Calculated properties

With r2SCAN+rVV10, we obtain for a B atom (bonded to 3 O) of gaseous triisopropoxyborane (B(OiPr)3) (molecule in isolation) a bond length B-O of 1.37 Å. Calculations on a boron interstitial in monoclinic HfO₂ [P2₁/c] (C1-symmetric defect with net charge -1) with PBEsol at r2SCAN's lattice yield a bond length B-O (at the defect) of 1.409 Å. With HSE06 at r2SCAN's lattice, we obtain for a complex of an oxygen interstitial and a substitutional boron impurity at the carbon site in 4H-SiC (4H polytype, charge state +1, point group Cs) a bond length B-O (at the defect) of 1.377 Å.